Ni3Al (trinickel aluminide) (Pm-3m, #221), bound He–vacancy pair, with the vacancy on the Ni site,, He next to 4 Al and 8 Ni by r2SCAN+rVV10 on rescaled r2SCAN geometries (remark: not checked against measurements; run without spin, though r2SCAN would give the crystal moments) => binding energy Eb between the vacancy and the He interstitial (zero-point vibrations omitted, positive if binding is favourable) 2.30 eV, He–vacancy binding energy (relative to interstitial He, positive for attraction, with r2SCAN ZPE correction) 2.27 eV